First-principles data

At the rev-vdW-DF2 level, Sn/Cl/Si(100)-(2×1) (single Sn adatom, one Cl per dimer atom) (remark: the same calculation in r2SCAN+rVV10 missed its lab check on metal adatoms; the adatom is metastable, as it's lower once it enters or rearranges the surface) shows an adsorption energy referenced to the isolated gas-phase atom (negative if bound) of -1.541 eV.

At the RPBE level, a single Mo adatom on Al(111) with Bi in a quarter of its top layer (remark: the same calculation in r2SCAN+rVV10 missed its lab check on metal adatoms; the adatom is metastable, as it's lower once it enters or rearranges the surface; the adatom is partly embedded, or the surface buckles under it; the added element's arrangement is assumed) shows an adsorption energy referenced to the isolated gas-phase atom (negative if bound) of -3.790 eV.

According to RPBE, a single Fe adatom on bare CoSi2(111), ending in a Si-Co-Si trilayer (remark: the same calculation in r2SCAN+rVV10 missed its lab check on metal adatoms) has an adsorption energy referenced to the isolated gas-phase atom (negative if bound) of -4.829 eV.

At the RPBE level, an adsorbed W monomer on Rh(111) stretched biaxially by 3% (remark: the same calculation in r2SCAN+rVV10 missed its lab check on metal adatoms) shows an adsorption energy referenced to the isolated gas-phase atom (negative if bound) of -6.241 eV.

According to RPBE, a single Ge adatom on Cu(111) (remark: not checked against measurements) has an adsorption energy referenced to the isolated gas-phase atom (negative if bound) of -3.056 eV.

At the r2SCAN+rVV10 level, a single Fe adatom on monolayer MoTe2 (remark: this method missed its lab check on metal adatoms) shows an adsorption energy referenced to the isolated gas-phase atom (negative if bound) of -1.649 eV.

According to PBEsol, one Co adatom on 0.25 ML N/Ru(0001) (remark: the same calculation in r2SCAN+rVV10 missed its lab check on metal adatoms; the added element's arrangement is assumed) has an adsorption energy referenced to the isolated gas-phase atom (negative if bound) of -4.496 eV.

At the PBEsol level, a single Al adatom on monolayer h-BN under 1.5% of biaxial tension (remark: the same calculation in r2SCAN+rVV10 missed its lab check on metal adatoms) shows an adsorption energy referenced to the isolated gas-phase atom (negative if bound) of -0.408 eV.

At the PBEsol level, a lone F ad-atom on Mg(0001) (remark: not checked against measurements) shows an adsorption energy referenced to the isolated gas-phase atom (negative if bound) of -6.137 eV.

At the rev-vdW-DF2 level, Cr_1 on bare monoclinic ZrO2(-111) (remark: the same calculation in r2SCAN+rVV10 missed its lab check on metal adatoms) shows an adsorption energy referenced to the isolated gas-phase atom (negative if bound) of -1.465 eV.

At the PBEsol level, a lone P ad-atom on Mo(211) (remark: not checked against measurements) shows an adsorption energy referenced to the isolated gas-phase atom (negative if bound) of -6.417 eV.

At the PBEsol level, a lone Pt ad-atom on Os(0001) (remark: the same calculation in r2SCAN+rVV10 missed its lab check on metal adatoms) shows an adsorption energy referenced to the isolated gas-phase atom (negative if bound) of -6.119 eV.

According to RPBE, a single Ga atom adsorbed on TiN(111) with a monolayer of NH in the positions the next N layer would occupy (remark: the same calculation in r2SCAN+rVV10 missed its lab check on metal adatoms; an idealized termination) has an adsorption energy referenced to the isolated gas-phase atom (negative if bound) of -1.684 eV.

At the RPBE level, a lone Al ad-atom on Re(0001) (remark: the same calculation in r2SCAN+rVV10 missed its lab check on metal adatoms) shows an adsorption energy referenced to the isolated gas-phase atom (negative if bound) of -3.505 eV.

According to PBEsol, a lone Pb ad-atom on Hf(0001) (remark: the same calculation in r2SCAN+rVV10 missed its lab check on metal adatoms) has an adsorption energy referenced to the isolated gas-phase atom (negative if bound) of -4.079 eV.

At the r2SCAN+rVV10 level, a single W atom adsorbed on Ta(110) at a biaxial strain of −3% (remark: this method missed its lab check on metal adatoms) shows an adsorption energy referenced to the isolated gas-phase atom (negative if bound) of -6.459 eV.

At the rev-vdW-DF2 level, an isolated Ga adatom on clean, distorted cubic TaN(100) (remark: the same calculation in r2SCAN+rVV10 missed its lab check on metal adatoms; a soft, vacancy-free slab, unlike the real crystal) shows an adsorption energy referenced to the isolated gas-phase atom (negative if bound) of -2.555 eV.

According to PBEsol, a single P atom adsorbed on monolayer 1T-HfS2 (remark: not checked against measurements) has an adsorption energy referenced to the isolated gas-phase atom (negative if bound) of -1.678 eV.

According to PBEsol, a single Pb atom adsorbed on monolayer 1T-PtSe2 (remark: the same calculation in r2SCAN+rVV10 missed its lab check on metal adatoms) has an adsorption energy referenced to the isolated gas-phase atom (negative if bound) of -1.870 eV.

According to r2SCAN+rVV10, a lone Zn ad-atom on Ti(0001) (remark: this method missed its lab check on metal adatoms) has an adsorption energy referenced to the isolated gas-phase atom (negative if bound) of -1.707 eV.

At the r2SCAN+rVV10 level, a single Re adatom on Ni(100) (remark: this method missed its lab check on metal adatoms; the adatom is metastable, as it's lower once it enters or rearranges the surface) shows an adsorption energy referenced to the isolated gas-phase atom (negative if bound) of -5.140 eV.

According to HSE06+D3(BJ)//r2SCAN+rVV10, an isolated H atom on the clean (10-10) surface of wurtzite-phase ZnO (remark: not checked against measurements; the program warned about an electronic state) has an adsorption energy referenced to the isolated gas-phase atom (negative if bound) of -2.153 eV.

At the r2SCAN+rVV10 level, a single Cu adatom on one pseudomorphic layer of Ru grown on W(110) (remark: this method missed its lab check on metal adatoms; the slab's magnetism may be an artefact; the clean slab's structure differs between functionals; the added element's arrangement is assumed) shows an adsorption energy referenced to the isolated gas-phase atom (negative if bound) of -6.019 eV.

According to PBEsol, one Co atom adsorbed on two Ag monolayers grown pseudomorphically on Pt(111) (remark: the same calculation in r2SCAN+rVV10 missed its lab check on metal adatoms; the added element's arrangement is assumed) has an adsorption energy referenced to the isolated gas-phase atom (negative if bound) of -2.830 eV.

According to r2SCAN+rVV10, an isolated In adatom on clean anatase TiO2(101) (remark: this method missed its lab check on metal adatoms) has an adsorption energy referenced to the isolated gas-phase atom (negative if bound) of -2.567 eV.

At the RPBE level, one Mo adatom on 0.25 ML I/Co(0001) (remark: the same calculation in r2SCAN+rVV10 missed its lab check on metal adatoms; the adatom is metastable, as it's lower once it enters or rearranges the surface; functionals disagree on its spin; the added element's arrangement is assumed) shows an adsorption energy referenced to the isolated gas-phase atom (negative if bound) of -3.577 eV.

According to rev-vdW-DF2, a single Ta atom adsorbed on monolayer 1T-ZrS2 (remark: the same calculation in r2SCAN+rVV10 missed its lab check on metal adatoms) has an adsorption energy referenced to the isolated gas-phase atom (negative if bound) of -6.061 eV.

At the PBEsol level, a single Pd adatom on clean InAs(110) (remark: the same calculation in r2SCAN+rVV10 missed its lab check on metal adatoms; the adatom is metastable, as it's lower once it enters or rearranges the surface; it lies within the top layers, so is no ordinary adatom) shows an adsorption energy referenced to the isolated gas-phase atom (negative if bound) of -3.917 eV.

According to PBEsol, a single indium adatom on 4H-SiC(0001) bearing one H on each top Si atom (remark: the same calculation in r2SCAN+rVV10 missed its lab check on metal adatoms) has an adsorption energy referenced to the isolated gas-phase atom (negative if bound) of -0.491 eV.

At the RPBE level, Fe(110) with a single Fe adatom (remark: the same calculation in r2SCAN+rVV10 missed its lab check on metal adatoms) shows an adsorption energy referenced to the isolated gas-phase atom (negative if bound) of -3.574 eV.

At the r2SCAN+rVV10 level, a lone Fe ad-atom on Pd(111) (remark: this method missed its lab check on metal adatoms; the slab's magnetism may be an artefact) shows an adsorption energy referenced to the isolated gas-phase atom (negative if bound) of -4.224 eV.

According to PBEsol, an adsorbed Pt monomer on Ag(111) stretched biaxially by 1.5% (remark: the same calculation in r2SCAN+rVV10 missed its lab check on metal adatoms) has an adsorption energy referenced to the isolated gas-phase atom (negative if bound) of -4.271 eV.